Calculated properties

Crystal	Case	Theory	Remark	Standard deviation over sites at the top of the valence band of the formation energy (charge +2) [eV]
peroxide defect formed by hole self-trapping (charge state +2) in low-density a-InGaZnO4 (4.75 g/cm³)	Fermi level at the conduction band minimum, against the perfect film	DFT-r2SCAN	a learned potential made the glass; not checked against measurements, and a related check on crystals missed	0.20